DFT results

With optB88-vdW//rev-vdW-DF2, we obtain for CO₂* on O-precovered Ru(0001), 5.9 O nm⁻² (slab cell with a surface area of 1.02 nm²) (remark: the same calculation in rev-vdW-DF2 missed its lab check on clean surfaces; it binds differently on the clean surface) a change in adsorption energy from the clean surface (positive if weaker) of 0.06 eV.